SiO2 (amorphous) on Ga2O3(010) (β phase), Ga atom (bonded to 6 O at 1.83 to 2.13 Å; 0.7 Å into the β-Ga2O3 from the interface) in a stack | r2SCAN ΔSCF on HSE06 geometries (remark: atoms' shifts narrowly missed their lab check; one small model of the interface) | Ga 2p binding energy shift with respect to the average peak position within the β-Ga2O3: -0.65 eV
aqueous SiH2(SiH3)-H + HF2⁻ reaction (Si-H cleavage, Si cluster model), explicit solvation by 3 further H2O, 1 mol dm⁻³ etchant, by an associative mechanism | ωB97M-V/C-PCM//B3LYP-D4 (remark: this method missed its lab check; the change with temperature is unreliable) | log10 k (Eyring, per bond, k in s⁻¹, 80 °C, 1 M etchant): 0.3
amorphous In-Zn oxide (In:Zn = 1:3), Zn atom (bonded to 3 O; to 4 O without the defect; 1.50 Å from the defect) at an O vacancy (charge 0; the missing O was bonded to 2 In and 2 Zn; nearest metals Zn at 1.5 Å, In at 1.9 Å, In at 2.4 Å, Zn at 2.6 Å and Zn at 3.0 Å) | HSE06 on r2SCAN geometries (remark: such values missed their lab check; a learned potential made the glass; it may ionize in a larger cell; includes a lasting rearrangement of the glass) | zinc-67 quadrupolar coupling C_Q: -11.3 MHz
N on O's site with added F near the interface of amorphous SiO2 on amorphous InGaZnO4 (model 2), 3.5 Å from interface 1 on the amorphous InGaZnO4 side | HSE (remark: one site in one model) | net spin moment, q = +4: 0.00 Bohr magnetons
removal of one neutral chlorine atom from RuF3Cl⁺ in vacuum to leave RuF3⁺ | ωB97M-V//ωB97X-D3(BJ) (remark: not checked against measurements; a ground state's spin is unsure) | energy of dissociation at 0 K: 2.09 eV
B-Ta2O5, niobium at the tantalum position | HSE (remark: this charge state isn't settled) | nearest-neighbour distance d_NN of Nb (neighbour: O), charge +2: 1.79 angstrom | displacement of Nb from the lattice site in charge state +2: 0.24 angstrom | nearest-neighbour distance d_NN of Nb (neighbour: O), charge 0: 1.80 angstrom | displacement of Nb from the lattice site in charge state 0: 0.03 angstrom | nearest-neighbour distance d_NN of Nb (neighbour: O), charge -1: 1.82 angstrom | displacement of Nb from the lattice site in charge state -1: 0.03 angstrom
B at the Rh(111)/N-terminated wurtzite AlN(000-1) coincidence interface, on the most strongly compressed Rh site, 0.75 nm²/solute, 4:3 matched surface cells, rotated 30°, AlN strained by -0.1%/-0.1% | r²SCAN (remark: not checked against measurements; an idealized interface, with no sites tried inside the AlN; the solute relaxes over 1 Å off that site) | segregation energy relative to an interstitial site in bulk Rh (negative = favorable segregation): 0.14 eV
polar orthorhombic (space group No. 29) ZrO2 co-substituted with Al (6.25% of cation sites) and Ga (6.25% of cation sites) plus compensating O-site vacancies (3.12% of O sites), cell and ions relaxed to zero stress, single Zr28Al2Ga2O62 SQS cell, single-domain state, 1 along the long axis, 3 along P measured from the fluorite phase | DFT-LDA (remark: not checked against measurements; the polar phase is strongly distorted) | d33: -6.0 pm/V | d31: 14.4 pm/V | d32: -5.6 pm/V | d15: 1.7 pm/V | d24: 25.9 pm/V | d33,f piezo coefficient of a clamped thin film (c-axis direction): -4.23 pm/V
reaction TiF4(C2H4)(g) + e⁻ → TiF3(C2H4)⁺(g) + F⁻(g) + e⁻ | PBE0-D3(BJ)//ωB97X-D3(BJ) (remark: not checked against measurements) | E_th (thermochemical, 0 K): 9.72 eV
threefold-coordinated Ge atom bonded to two Ge and one O, close to the GeO2/Ge(001) interface, 0.9 Å into the Ge from interface 1, total charge 0, reaction: Ge-H + HF → Ge-F + H2 | r2SCAN + transition-state theory with a kT/h prefactor (remark: one path at one site in one model; not checked against measurements) | log10 of the zero-point-energy-corrected forward reaction frequency in Hz (s⁻¹) at 125 °C: -5.9 | log10 of the zero-point-energy-corrected forward reaction frequency in Hz (s⁻¹) at 400 °C: 2.0 | log10(k_rev/s⁻¹) with zero-point energy correction at 125 °C: -8.3 | log10(k_rev/s⁻¹) with zero-point energy correction at 400 °C: 0.6
a-In–Ga–Zn–O with cation ratio In:Ga:Zn = 1:1:4, O atom (bonded to 2 In and 2 Zn at 2.01 to 2.18 Å), no defects, quench #2 | HSE06 on r2SCAN geometries (remark: such values missed their lab check; a learned potential made the glass) | C_Q (e²qQ/h) of ¹⁷O: -2.97 MHz
Hf(HCl)(NH2)Cl2/HfN(100) with mixed Hf/N termination | RPBE//rev-vdW-DF2 (remark: the same calculation in rev-vdW-DF2 missed its lab check; the program warned about an electronic state) | ΔE_f [Hf(s), HCl(g), NH3(g), H2(g) reference]: -4.56 eV
a-SiO2 with an OH site density of 4.1 sites/nm², reaction toluidine → C7H8N* + H* (by N-H scission, opening one of the surface's Si-O bonds; toluidine = p-toluidine), 10 Pa gas pressure, 1.45 nm² cell | transition-state theory on HSE06-D3(BJ)//r2SCAN+rVV10 (remark: r2SCAN+rVV10 missed its lab check on sticking probabilities; one patch of a glass that a learned potential made; the product can fall back, so it assumes a further step that takes 1 s; the slab has a lower form; with estimated vibrations) | log₁₀ of the net reaction rate per surface site (s⁻¹) at 150 °C, side reactions ignored: -11.1 | log₁₀ of the net reaction rate per surface site (s⁻¹) at 250 °C, side reactions ignored: -11.7 | log₁₀ of the net reaction rate per surface site (s⁻¹) at 350 °C, side reactions ignored: -12.3 | log₁₀ of the net reaction rate per surface site (s⁻¹) at 450 °C, side reactions ignored: -12.7
RuAl (Pm-3m), free-standing (110) slab, 1.05 nm thick,, thickness: 5 atomic layers, adsorbate: Cl (ordered, top side only), coverage: 7.9 atoms/nm² | PBEsol on rescaled r2SCAN geometries (remark: functionals differ widely on its moments) | maximum magnetic moment per atomic site: 0.00 Bohr magnetons
gaseous Al(N(CH3)2)(C2H5)2, p = 10 Pa, p(N2) = 100 Pa | unimolecular rate theory on ωB97M(2)//PBE0-D3(BJ) (remark: the same calculation in ωB97M-V missed its lab check on main-group rates) | log₁₀ of the overall single-step unimolecular decomposition rate (s⁻¹) at 100 °C: -10.3 | log₁₀ of the overall single-step unimolecular decomposition rate (s⁻¹) at 200 °C: -5.3 | log₁₀ of the overall single-step unimolecular decomposition rate (s⁻¹) at 300 °C: -2.1 | log₁₀ of the overall single-step unimolecular decomposition rate (s⁻¹) at 400 °C: 0.2 | T_dec (total one-step unimolecular decomposition rate = 0.01 s⁻¹): 305 °C
otherwise hydrogen-terminated Si(110) surface, reaction SiH2CH3* + H* → SiH2* + CH4(g) (elimination from an adsorbed fragment; the group's CH3 leaves with the other site's H) at two bonded surface atoms (Si-SiH2CH3 and Si-H), cell area 1.25 nm² | r2SCAN+rVV10 (remark: its k-points omit Γ, so the gap may be too wide) | calculated band gap of the thin slab before the reaction step (surface states included): 2.05 eV | calculated thin-slab E_g at the TS including surface states: 1.81 eV
anatase-type TiO2 containing 1 oxygen vacancy and 2 Ti-site Sc for every 8 formula units, minimum-energy configuration among those examined, at zero applied stress | HSE06 on r2SCAN+rVV10 geometries (remark: the same calculation in r2SCAN+rVV10 missed its lab check; the anatase cell is probably only metastable; the anatase cell is partly reconstructed; these methods wrongly put other TiO2 phases below rutile) | relative energy (rutile = 0): -23.9 meV per formula unit
β-Si3N4(0001) with 6.0 NH2/nm² and 6.0 NH/nm², band of the rock of CH3 bonded to O (mixed with the bend of NH bonded to two Si; 7 modes per cell) at the reacting site after the step N-H* + Hf(OMe)4 → N-Hf(OMe)3* + MeOH, 1.5 nm² surface cell | r2SCAN+rVV10 (remark: such values missed their lab check in r2SCAN+rVV10; the product may have lower forms) | intensity-weighted ⟨ν̃_harm⟩: 1181 cm⁻¹ | ν̃_harm with H replaced by ²H: 939 cm⁻¹
sinoite (Si2ON2), titanium at the silicon position | r²SCAN | Bader charge on Ti for defect charge state q = 0: 2.16 e | Bader charge on Ti for defect charge state q = -1: 1.88 e | Bader charge on Ti for defect charge state q = -2: 1.87 e | Bader charge on Ti for defect charge state q = -3: 1.75 e
the gas-phase reaction ZnH(OEt) → ZnH + OEt | a collision-limit estimate on r2SCAN-D4//PBE0-D3(BJ) (remark: not checked against measurements) | log10 of the upper limit to the high-pressure-limit rate constant (s⁻¹) at 200 °C: -20.1 | log10 of the upper limit to the high-pressure-limit rate constant (s⁻¹) at 300 °C: -13.5 | log10 of the upper limit to the high-pressure-limit rate constant (s⁻¹) at 400 °C: -8.8
BaNb7O9 (P4/mmm), DFT-r2SCAN optimised crystal structure | LAK | v_F (Fermi-surface average): 4.74 ×10⁵ m/s
the reaction BHOCH(CH2N(CH3)2)(CH3)* → dmap* + BH* on Cu(111), dmap: 1-dimethylamino-2-propoxide | harmonic transition-state theory on optB88-vdW//rev-vdW-DF2 (remark: the same calculation in rev-vdW-DF2 missed its lab check on barriers) | log10(k_f/s⁻¹) at 200 °C: -2.8 | log10(k_f/s⁻¹) at 300 °C: -0.1 | log10(k_f/s⁻¹) at 400 °C: 1.9 | log10 k_b (s⁻¹ per site, unit coverages) at 300 °C: 9.1
Ru(0001)-(2×2) with 0.25 ML of O in hcp sites, surface Ru atom (bonded to H, O and 9 Ru; 1.1 Å below the adsorbate-free surface's top heavy atom) beside the adsorbed product of the step Ru(EtCp)2 → C14H17Ru* + H* (Ru(EtCp)2 dissociates at a C-H bond of an ethyl's CH3), coverage 0.99 × 10¹⁴ cm⁻² | r2SCAN on r2SCAN+rVV10 geometries (remark: the product may have lower forms) | initial-state Bader charge of Ru (no core hole): 0.29 e | Bader atomic charge q(Ru) in the core-hole final state, hole charge counted: -0.03 e
gas-phase reaction Hf(NMe2)3(OEt) → Hf(NMe2)2(OEt) + NMe2 | a collision-limit estimate on ωB97M-V//PBE0-D3(BJ) (remark: not checked against measurements) | log10 of the upper limit to the high-pressure-limit rate constant (s⁻¹) at 200 °C: -23.6 | log10 of the upper limit to the high-pressure-limit rate constant (s⁻¹) at 300 °C: -16.1 | log10 of the upper limit to the high-pressure-limit rate constant (s⁻¹) at 400 °C: -10.8
La-doped rutile TiO2 with 2 La replacing Ti and 1 O vacancy per 8 formula units, (001) film, biaxial strain ε = +2%, minimum-energy configuration among those sampled, P1 | r2SCAN+rVV10 (remark: not checked against measurements; the rutile cell is partly reconstructed) | mean distance between titanium and its coordinating neighbours: 1.905 angstrom | shortest bond distance involving titanium: 1.725 angstrom | ECN of Ti: 4.8 | maximum Ti displacement from the ideal position: 0.75 angstrom | mean distance between lanthanum and its coordinating neighbours: 2.401 angstrom | shortest bond distance involving lanthanum: 2.312 angstrom
reaction MoH2(EtCp)2* + O* → MoH2(cyclo[C(CHCH3)CHCHCHCH])(EtCp)* + OH* on Mo(110) | harmonic transition-state theory on r2SCAN+rVV10//rev-vdW-DF2 (remark: the same calculation in rev-vdW-DF2 missed its lab check on barriers) | log10 of the forward reaction rate per site in s⁻¹ at unit coverages and 200 °C: -1.4 | log10 of the forward reaction rate per site in s⁻¹ at unit coverages and 300 °C: 1.0 | log10 of the forward reaction rate per site in s⁻¹ at unit coverages and 400 °C: 2.7 | log10 k_b (s⁻¹ per site, unit coverages) at 300 °C: 3.6
wurtzite Al0.75Sc0.25N with Si on 12.5% of the cation sites and compensating vacancies on 4.17% of the cation sites, stress-free, one quasi-random Al28Sc12Si6N48 cell, single domain | HSE (remark: the same calculation in r2SCAN+rVV10 missed its lab check) | d33: 13.7 pm/V | d31: -4.6 pm/V | d15: -2.1 pm/V | d33,f piezo coefficient of a clamped thin film (c-axis direction): 9.37 pm/V
amorphous In-Ga-Zn oxide (In:Ga:Zn = 3:1:2), Ga atom (bonded to 4 O; 2.90 Å from the defect) at an O vacancy holding one H (charge -1; as H on metal; the missing O was bonded to 2 In and 1 Ga; nearest metals Ga at 1.8 Å, In at 2.2 Å, In at 2.4 Å, Ga at 3.4 Å and Zn at 3.5 Å) | r²SCAN (remark: not checked against measurements; a learned potential made the glass; it may ionize in a larger cell; metals trap two of the electrons, and in HSE06 such forms are almost never as stable as charge +1; without the cell's charged background, about 0.2 eV higher per unit of positive charge; with the core hole its sign may differ) | Ga 1s binding energy shift without final-state effects, relative to the Ga average in the defect-free film: -0.10 eV | Ga 1s BE shift (initial state only, same atom, defective minus pristine): -0.04 eV
originally adsorbate-free (111) facet of bixbyite Y2O3 after an uptake of 4.6 HCl per nm², removal of one surface atom as H2O(g), 1.94 nm² supercell | HSE06//r2SCAN+rVV10 (remark: not checked against measurements; a rebuilt layer, which a real surface needn't reach; an upper bound) | ΔE_removal at the most favorable site found, with any ligands drawn from the surface: 1.17 eV
S at the Ru(0001)/TiN(111) coincidence interface with Ti-terminated TiN, 1 solute per 1.01 nm², 16:13 surface unit cell match, twist angle 13.9°, TiN strain 0.3% and 0.3% | r²SCAN (remark: not checked against measurements; an idealized interface, with no sites tried inside the TiN) | solute segregation energy to the lowest-energy site from a substitutional site in bulk Ru (negative if bound): -1.88 eV
gaseous Ti(OMe)4(SMe2) | PBE0-D3(BJ) | molecular dipole moment: 0.97 D | orbital energy of the HOMO: -6.66 eV | calculated H-L gap: 6.00 eV | zero-point correction: 640.5 kJ/mol | standard molar entropy S°_m(298 K): 635 J/(mol K) | harmonic vibrational frequency of the most intense IR band: 1147 cm⁻¹
C7H7N2⁺(aq), singlet, protonated at ring N ×2; ligand, in any protonation state: benzimidazole | ωB97M-V/SMD//B3LYP-D4 with 12 explicit outer waters | mean net charge of the outer water shell from IAO population analysis: 0.18 e